Computed values

binary-encounter-Bethe (BEB) theory on G0W0 levels//ωB97X-D3(BJ) run on gaseous Ni(C2H4)(CO)2, name: dicarbonyl(ethylene)nickel (remark: not checked against measurements) finished: peak value of the total electron ionisation cross-section Q_ion = 15.7 Å², position of the maximum in the electron ionisation cross-section = 94 eV
binary-encounter-Bethe (BEB) theory on G0W0 levels//ωB97X-D3(BJ) run on gaseous WCp, name: (cyclopentadienyl)tungsten (remark: not checked against measurements; a ground state's spin is unsure; a structure keeps a stray imaginary mode) finished: peak value of the total electron ionisation cross-section Q_ion = 20.0 Å², position of the maximum in the electron ionisation cross-section = 63 eV
binary-encounter-Bethe (BEB) theory on G0W0 levels//ωB97X-D3(BJ) run on gaseous TiF(OH), name: fluoro(hydroxo)titanium (remark: not checked against measurements) finished: peak value of the total electron ionisation cross-section Q_ion = 7.44 Å², position of the maximum in the electron ionisation cross-section = 92 eV
binary-encounter-Bethe (BEB) theory on Hartree-Fock orbitals with an ωB97M-V threshold run on gaseous TiH(iPr)3, name: hydridotriisopropyltitanium (remark: not checked against measurements) finished: peak value of the total electron ionisation cross-section Q_ion = 28.6 Å², position of the maximum in the electron ionisation cross-section = 74 eV
binary-encounter-Bethe (BEB) theory on G0W0 levels//ωB97X-D3(BJ) run on gaseous ZnH(tBu), name: (tert-butyl)hydridozinc (remark: this method missed its lab check) finished: peak value of the total electron ionisation cross-section Q_ion = 15.3 Å²
binary-encounter-Bethe (BEB) theory on Hartree-Fock orbitals with an ωB97M-V threshold run on gaseous GaMePh, name: methyl(phenyl)gallium (remark: this method missed its lab check) finished: peak value of the total electron ionisation cross-section Q_ion = 18.7 Å²
binary-encounter-Bethe (BEB) theory on Hartree-Fock orbitals with an ωB97M-V threshold run on gaseous GaMe3(py), name: trimethyl(pyridine)gallium (remark: this method missed its lab check) finished: peak value of the total electron ionisation cross-section Q_ion = 24.0 Å²
binary-encounter-Bethe (BEB) theory on G0W0 levels//ωB97X-D3(BJ) run on gaseous AlMe3(NMe3), name: trimethyl(trimethylamine)aluminium (remark: this method missed its lab check) finished: peak value of the total electron ionisation cross-section Q_ion = 24.9 Å²
binary-encounter-Bethe (BEB) theory on Hartree-Fock orbitals with an ωB97M-V threshold run on gaseous B(SH), name: (sulfanyl)boron (remark: this method missed its lab check) finished: peak value of the total electron ionisation cross-section Q_ion = 6.06 Å²
binary-encounter-Bethe (BEB) theory on Hartree-Fock orbitals with an ωB97M-V threshold run on gaseous In(CH2tBu)Cl2, name: dichloro(neopentyl)indium (remark: this method missed its lab check) finished: peak value of the total electron ionisation cross-section Q_ion = 22.3 Å²
binary-encounter-Bethe (BEB) theory on G0W0 levels//ωB97X-D3(BJ) run on gaseous Ga(iPr)3, name: triisopropylgallium (remark: this method missed its lab check) finished: peak value of the total electron ionisation cross-section Q_ion = 30.7 Å²
binary-encounter-Bethe (BEB) theory on G0W0 levels//ωB97X-D3(BJ) run on gaseous Rh(OMe)2, name: dimethoxorhodium (remark: not checked against measurements) finished: peak value of the total electron ionisation cross-section Q_ion = 16.1 Å², position of the maximum in the electron ionisation cross-section = 82 eV
binary-encounter-Bethe (BEB) theory on Hartree-Fock orbitals with an ωB97M-V threshold run on gaseous AlHPh, name: hydrido(phenyl)aluminium (remark: this method missed its lab check) finished: peak value of the total electron ionisation cross-section Q_ion = 16.4 Å²
binary-encounter-Bethe (BEB) theory on G0W0 levels//ωB97X-D3(BJ) run on gaseous Ge(SiMe3)Cl3, name: trichloro(trimethylsilyl)germane (remark: this method missed its lab check) finished: peak value of the total electron ionisation cross-section Q_ion = 26.3 Å²
binary-encounter-Bethe (BEB) theory on G0W0 levels//ωB97X-D3(BJ) run on gaseous CuFCl, name: chlorofluorocopper (remark: not checked against measurements) finished: peak value of the total electron ionisation cross-section Q_ion = 7.40 Å², position of the maximum in the electron ionisation cross-section = 97 eV
binary-encounter-Bethe (BEB) theory on Hartree-Fock orbitals with an ωB97M-V threshold run on gaseous AlMe2(iBu), name: isobutyldimethylaluminium (remark: this method missed its lab check) finished: peak value of the total electron ionisation cross-section Q_ion = 19.9 Å²
binary-encounter-Bethe (BEB) theory on G0W0 levels//ωB97X-D3(BJ) run on gaseous AlH3(PH3), name: trihydrido(phosphine)aluminium (remark: this method missed its lab check) finished: peak value of the total electron ionisation cross-section Q_ion = 9.71 Å²
binary-encounter-Bethe (BEB) theory on Hartree-Fock orbitals with an ωB97M-V threshold run on gaseous AlCl(NEt2), name: chloro(diethylamido)aluminium (remark: this method missed its lab check) finished: peak value of the total electron ionisation cross-section Q_ion = 18.8 Å²
binary-encounter-Bethe (BEB) theory on G0W0 levels//ωB97X-D3(BJ) run on gaseous WCl6, name: tungsten hexachloride (remark: not checked against measurements) finished: peak value of the total electron ionisation cross-section Q_ion = 25.3 Å², position of the maximum in the electron ionisation cross-section = 68 eV
binary-encounter-Bethe (BEB) theory on Hartree-Fock orbitals with an ωB97M-V threshold run on gaseous Sn(allyl)Cl3, name: (allyl)trichlorotin (remark: this method missed its lab check) finished: peak value of the total electron ionisation cross-section Q_ion = 19.0 Å²
binary-encounter-Bethe (BEB) theory on G0W0 levels//ωB97X-D3(BJ) run on gaseous WFCl3, name: trichlorofluorotungsten (remark: not checked against measurements) finished: peak value of the total electron ionisation cross-section Q_ion = 16.0 Å², position of the maximum in the electron ionisation cross-section = 74 eV
binary-encounter-Bethe (BEB) theory on Hartree-Fock orbitals with an ωB97M-V threshold run on gaseous SnF2Br, name: bromodifluorotin (remark: this method missed its lab check) finished: peak value of the total electron ionisation cross-section Q_ion = 8.41 Å²
binary-encounter-Bethe (BEB) theory on G0W0 levels//ωB97X-D3(BJ) run on gaseous InMe2(Me-amd), name: (N,N'-dimethylacetamidinato)dimethylindium (remark: this method missed its lab check) finished: peak value of the total electron ionisation cross-section Q_ion = 27.4 Å²
binary-encounter-Bethe (BEB) theory on G0W0 levels//ωB97X-D3(BJ) run on gaseous ZrCl4(PMe3), name: tetrachloro(trimethylphosphine)zirconium (remark: not checked against measurements) finished: peak value of the total electron ionisation cross-section Q_ion = 31.3 Å², position of the maximum in the electron ionisation cross-section = 68 eV